Simulation summary

PBE0-D3(BJ) run on gas-phase reaction B(NHMe)3 → B(NHMe)2 + NHMe finished: B-N distance to the leaving ligand in the reactant = 1.428 Å, total Wiberg-Mayer bond order to the leaving ligand = 1.14, relaxed force constant of the bond that breaks = 539 N/m, Bader charge on the leaving ligand in the reactant = -0.75 e, electronic dissociation energy to unrelaxed fragments = 511 kJ/mol
PBE0-D3(BJ) run on gas-phase reaction B(NiPr2)3 → B(NiPr2)2 + NiPr2 finished: B-N distance to the leaving ligand in the reactant = 1.448 Å, total Wiberg-Mayer bond order to the leaving ligand = 1.11, relaxed force constant of the bond that breaks = 489 N/m, Bader charge on the leaving ligand in the reactant = -0.74 e, electronic dissociation energy to unrelaxed fragments = 487 kJ/mol